Computed values

Ir5Sn7 in I4mm; r2SCAN, from the optical spectrum; intraband plasma frequency: 2.67 eV
PrY₃Zn₂ in P4/mmm; PBEsol with Hubbard-I f levels; calculated band gap in the Hubbard-I approximation (zero or set by a 4f level): 0.00 eV